Simulation summary

Task: estimate the RPBE//r²SCAN+rVV10 result for the etch step (*Si)(*SiH)2SiH + Cl2(g) → (*SiH)2SiHCl + *SiCl (Cl2 breaking the Si-Si back bond) on slab of Si(110) whose top-layer atoms are each capped with one H (1.25 nm² surface cell) (remark: not checked against measurements).
Answer: relative energy of the product (separated reactants = 0) -1.63 eV

Q: What does r²SCAN+rVV10//rev-vdW-DF2 give for the reaction CHCHCCHCHCHCO* → CHCHCCHCHCHC* + O* on Rh(100) (remark: not checked against measurements)?
A: The energy change of the surface reaction, each species adsorbed on its own is 0.28 eV.

Q: What does RPBE//rev-vdW-DF2 give for CH₃CHCH₂(ads) → CH₃CHCH(ads) + H(ads) on CoSi₂(111) (Si termination, Si precoverage 16.1 nm⁻²) (surface cell area 1.12 nm²) (remark: not checked against measurements)?
A: The energy change of the surface reaction, each species adsorbed on its own is 0.13 eV.

Task: estimate the r²SCAN+rVV10//rev-vdW-DF2 result for the reaction CHCHCCHCH* → CHCHCCH* + CH* on Ir(100) (remark: not checked against measurements).
Answer: energy change of the surface reaction, each species adsorbed on its own -0.16 eV

Q: What does r²SCAN+rVV10//rev-vdW-DF2 give for the reaction cyclo[CH(SiI)CHCHCHCH]* → (Cp)* + SiI* on Mo/Si-terminated tetragonal MoSi2(110) (remark: not checked against measurements)?
A: The energy change of the surface reaction, each species adsorbed on its own is 0.29 eV.

Task: estimate the RPBE//r²SCAN+rVV10 result for the reaction ZnEt* → Zn* + Et* (further dissociation; following ZnEt2 → ZnEt* + Et*; the grafted Zn is bonded to one Ge of the surface) on adsorbate-free Ge(100) reconstructed p(2×2) with buckled dimers (1.28 nm² surface cell) (remark: not checked against measurements).
Answer: reaction energy (negative = exothermic) -0.14 eV

Task: estimate the RPBE//rev-vdW-DF2 result for the surface reaction CF₂C(OH)CHC(CF₃)OH* → CF₃C(O)CHC(CF₂)OH* + H* over η2-CuAl(001) (Al/Cu termination, b < c < a setting) (remark: not checked against measurements).
Answer: energy change of the surface reaction, each species adsorbed on its own -0.62 eV

Task: estimate the optB88-vdW//rev-vdW-DF2 result for release of N,N'-dimethylacetamidinate from adsorbed Al(Me-amd)(CH₃) as Me-amd*, leaving Al(CH₃)*, on Al/Ru-terminated RuAl(110) (Me-amd: N,N'-dimethylacetamidinate) (remark: this method puts whole depositions too far uphill).
Answer: energy change of the surface reaction, each species adsorbed on its own 0.01 eV

Task: estimate the optB88-vdW//rev-vdW-DF2 result for the reaction AlH2(N(CH3)3)* → AlH2* + N(CH3)3* on Al-terminated NiAl(100) (remark: this method puts whole depositions too far uphill).
Answer: energy change of the surface reaction, each species adsorbed on its own 0.00 eV

Task: estimate the optB88-vdW//rev-vdW-DF2 result for the reaction Zr(CH3O)(MeCp)2(CH3)* → Zr(MeCp)2(CH3)* + CH3O* on Si-terminated ZrSi2(021) (axes c < a < b) (remark: this method puts whole depositions too far uphill).
Answer: energy change of the surface reaction, each species adsorbed on its own -0.47 eV

Task: estimate the r²SCAN on r²SCAN+rVV10 geometries result for the reaction Si-O + HCl → Si-Cl + H-O of one molecule with one Si-O bond in amorphous MgSiO3 (at one 1.63 Å bond picked for a low transition state, with the attacked Si bonded to 4 O, and the leaving O to 1 Si and 2 Mg at angles of 113° and 127° to the bond) (remark: the same calculation in r2SCAN+rVV10 missed its lab check on reaction energies; a learned potential made the glass; other bonds change too; the search is unsure in glasses with a metal; the molecule falls apart with no barrier; the attacked bond doesn't fully break).
Answer: reaction energy ΔE referenced to the isolated molecule and the bare glass, negative if favorable 0.56 eV

Q: What does rev-vdW-DF2 give for splitting of chemisorbed SiCl₂F₂ into adsorbed SiClF₂ and a chlorine adatom on Si-terminated Mo₅Si₃(110) (remark: not checked against measurements)?
A: The energy change of the surface reaction, each species adsorbed on its own is -1.45 eV.